A Zn atom (bonded to 4 O; to 5 O without the defect; 2.38 Å from the defect) at an O vacancy holding one H (charge +1; as H on metal; the missing O was bonded to 1 In and 3 Zn; nearest metals Zn at 2.1 Å, Zn at 2.2 Å, Zn at 2.4 Å, In at 2.4 Å and Zn at 3.1 Å) in amorphous ternary oxide containing indium and zinc in a mole ratio of 1 to 5 was studied in HSE06 on r²SCAN geometries (remark: such values missed their lab check; a learned potential made the glass), where its quadrupole coupling C_Q of ⁶⁷Zn equals 34.8 MHz.
Within r2SCAN, an In atom (neighbours O at 2.13, 2.15, 2.16, 2.17, 2.19 and 2.31 Å; nearest metal Ga at 2.95 Å; 2.83 Å from the defect) at interstitial H (charge +1; as a hydroxyl; nearest metals Ga at 2.5 Å, In at 2.6 Å, Ga at 2.6 Å, Ga at 2.7 Å and In at 2.8 Å) in amorphous ternary oxide containing indium and gallium in a mole ratio of 1 to 1 (remark: such values missed their lab check, which had only other elements; a learned potential made the glass; includes a lasting rearrangement of the glass) is found to have a quadrupole coupling C_Q of ¹¹⁵In of -161 MHz and a field-gradient asymmetry η of 0.35.
The reaction Cr(CO)6 → Cr(CO)5* + CO (neutral ligand's displacement) on α-cristobalite SiO2(101) with 4.9 single silanols per nm² (1.63 nm² cell) was studied in HSE06-D3(BJ)//r²SCAN+rVV10 (remark: not checked against measurements), where its adsorption energy before reaction (negative if bound) equals -0.58 eV, its reaction energy (from the separated reactants to the separated products) equals 0.61 eV, its reaction energy (from the separated reactants to the separated products, at the best site found) equals 0.56 eV, its reaction energy (from the separated reactants to the adsorbed products, before desorption) equals 0.43 eV and its desorption energy of the gaseous product equals 0.18 eV.
A surface Ge atom (bonded to 3 Ge, and to Ru of the adsorbate; 0.5 Å below the adsorbate-free surface's top heavy atom; one of 2 alike) beside intact adsorbed Ru(EtCp)2 on adsorbate-free Ge(100) with buckled Ge-Ge dimers in a p(2×2) arrangement (adsorbed at a surface density of 0.78 × 10¹⁴ per cm²) was studied in PBEsol ΔSCF on r²SCAN+rVV10 geometries (remark: its lab check passed, but had no case like this; partly dissociated, with a bond stretched by over 18%; a 3p hole stands in for the 3d one), where its core-level Ge 3d5/2 binding energy (from the vacuum level of the adsorbate-free surface, calibrated to one measured line) equals 33.72 eV and its core-level Ge 3d5/2 binding-energy shift (relative to the substrate's own line) equals -0.10 eV.
Within ωB97M-V//r²SCAN+rVV10, the reaction O-Zr(C5H5)(NMe2)2* + H2O → O-Zr(C5H5)(NMe2)(OH)* + HNMe2 (co-reactant's ligand exchange; following O-H* + ZrCp(NMe2)3 → O-Zr(C5H5)(NMe2)2* + HNMe2; the grafted Zr is bonded to two O of the surface) on hydroxylated monoclinic HfO2(-111) with 2.3 terminal and 2.3 bridging OH/nm² (1.31 nm² surface cell) (remark: r2SCAN+rVV10 missed its lab check on barriers; a higher saddle may lie on the way; the barrier may be largely the molecule's release from another site) is found to have an activation barrier (from the adsorbed state) of 2.25 eV, a transition-state energy (relative to the separated reactants) of 0.91 eV and a reverse barrier (from the adsorbed products) of 0.92 eV.
The metal with the most spin at an O vacancy holding one H (charge 0; with one electron trapped on metals) in amorphous InGaZnO4 of low density (5.24 g/cm³) was studied in LAK on r²SCAN geometries (remark: not checked against measurements; a learned potential made the glass; the isotropic part lacks core polarization; such forms are almost never the stable ones; some sites may ionize in a larger cell; some sites have a separate and much higher structure than the next lower charge's), where its isotropic ¹¹⁵In hyperfine coupling (mean over 16 sites where that is In) equals 5307 MHz, its isotropic ¹¹⁵In hyperfine coupling (lowest of 16 sites where that is In) equals 2721 MHz, its isotropic ¹¹⁵In hyperfine coupling (highest of 16 sites where that is In) equals 7396 MHz, its scatter (1σ) of the isotropic ¹¹⁵In hyperfine coupling (over 16 sites where that is In) equals 1555 MHz, its isotropic ¹¹⁵In hyperfine coupling (mean over the 7 sites where it's bonded to 3 O) equals 6215 MHz and its isotropic ¹¹⁵In hyperfine coupling (mean over the 9 sites where it's bonded to 4 O) equals 4602 MHz.
A surface Mo atom (bonded to 10 Mo, and to Cl and Ge of the adsorbate; 0.1 Å above the adsorbate-free surface's top heavy atom; one of 3 alike) beside reacted GeCl4 (split into Ge (on Mo) and 4 × Cl (on Mo)) on bare Mo(110) (coverage 0.89 per nm²) was studied in r²SCAN on r²SCAN+rVV10 geometries (remark: other products may be lower), where its Bader charge of Mo (ground state) equals 0.27 e, its Bader charge of Mo (with the core hole, counting its charge) equals -0.18 e and its range of the initial-state Mo 3d5/2 shifts over the like atoms (highest less lowest) equals 0.08 eV.
One triplet O2 molecule in vitreous Al3O3N (lowest-energy site in one cell, centered 2.43 Å from the nearest atom of the pristine glass, shortest O–O contact 2.54 Å) was studied in rev-vdW-DF2 on r²SCAN+rVV10 geometries (remark: not checked against measurements; a learned potential made the glass; bonds of the glass change; the search can miss sites where the gas takes an electron or reacts), where its solution energy (from the free gas, negative if bound) equals 0.85 eV.